Calculated properties

Crystal	System	Theory	Remark	Result
CH$_3$OH(ads) on Cl-precovered Ru(0001) with an Cl areal density of 5.9 × 10^14 cm⁻²	supercell area of 1.02 nm²	rev-vdW-DF2	-	adsorbate net charge from Bader charge analysis 0.07 e; change in work function due to adsorption -0.51 eV; highest adsorbate normal-mode frequency (harmonic approximation) 3471 1/cm
clean In$_{0.5}$Ga$_{0.5}$As(110) surface	surface Ga atom (bonded to 2 As, and to O of the adsorbate; 1.1 Å below the adsorbate-free surface's top heavy atom) beside reacted O3 (split into O2 (on As and Ga) and O (on As and Ga)), surface concentration Γ = 0.69 nm⁻²	HSE06 ΔSCF on r2SCAN+rVV10 geometries	its lab check passed, but had no case like this; the alloy is an ordered stand-in; other products may be lower	Ga 2p3/2 relative binding energy (substrate line set to zero) 0.52 eV